Calculated properties

According to r2SCAN meta-GGA, NbGe in P213 has a largest phonon frequency in the Brillouin zone of 289 cm⁻¹, an average phonon frequency of 177 cm⁻¹, a Debye temp. (from avg. phonon frequency) of 339 K, a widest phononic band gap of 0 cm⁻¹, a ZPVE of 32.9 meV per atom and a c_v at 298 K of 0.282 J/g·K. According to r²SCAN+U, Bi2AlCrO6 in R3 (at 600 K) has a phonon thermal conductivity along the a axis of 2.4 W/(m K), a κ_lat (b axis) of 2.4 W/(m K) and a lattice thermal conductivity along the c axis of 2.5 W/(m K).